## amorphous InGaZnO4 of low density (5.53 g/cm³), Zn atom (neighbours O at 1.82, 1.84 and 2.01 Å; nearest metal Zn at 2.90 Å; 2.44 Å from the defect) at an O vacancy (charge +2; the missing O was bonded to 2 Ga and 2 Zn; nearest metals Zn at 2.1 Å, Ga at 2.3 Å, Ga at 2.4 Å, Zn at 2.4 Å and Ga at 2.9 Å)
LAK on r2SCAN geometries results
remark: such values missed their lab check; a learned potential made the glass; the sign means little, as η is near 1
quadrupole coupling C_Q of ⁶⁷Zn: 50.1 MHz
field-gradient asymmetry η: 0.85

## α-quartz SiO2 (P3_221), N–Ga complex (N(O)–Ga(Si)), charge +1, spin 1/2, about C1 symmetry, nucleus: O with 2 Si at 1.58 to 1.61 Å, 3.55 Å from the atom with the most spin
DD-PBE0 on HSE06 geometries results
isotropic ¹⁷O hyperfine coupling a: -1.48 MHz
axial ¹⁷O hyperfine coupling b (A∥ = a + 2b): -1.49 MHz
quadrupole coupling eQVzz/h of ¹⁷O: -5.37 MHz
net spin on the atom (in its Voronoi cell): 0.006 electrons

## a free-standing (101) film of 4 cation layers cut from polar orthorhombic (Pca21) HfO2, polar axis c, with 1 × (OH⁻ added on the positive face and H⁺ added on the negative face) per 36 Å² cell
LDA on r2SCAN+rVV10 geometries results
remark: not checked against measurements
surface energy (mean of both faces, relative to the crystal and free H2O at 0 K): 1.4 J/m²
energy relative to the bulk monoclinic (P21/c) phase and free H2O at 0 K: 831.2 meV per cation
energy of the crystal that it was cut from relative to the bulk monoclinic (P21/c) phase: 48.6 meV per cation
energy change from the bare film (per pair of charges put on the faces, taking up H2O, negative if favorable): -2.913 eV

## Ru (P6_3/mmc), open [1-100] step on the (0001) surface, vicinal (11-26), 4.0 Å terraces, step height 1 ML, no reconstruction, avg. of 2 alternating steps
DFT (PBEsol) results
lowering of the step energy by relaxation (per period): 188 meV
number of missing neighbours per period (within 3.15 Å, beyond the terraces'): 4
step period: 4.65 Å
step height: 2.12 Å